CuAgSiSSe₂ (No. 4) by r2SCAN0 (remark: doubtful: it includes the strain energy of another functional's geometry) -> excess enthalpy over a mechanical mixture of Cmc21 Cu₂SiSSe₂ and Cmc21 Ag₂SiSSe₂ 3.915 meV atom⁻¹